Calculations on SiSSe (C2/m) with r²SCAN+D3(BJ) yield an average nearest-neighbor distance around Si (CN = 4) of 2.204 angstrom.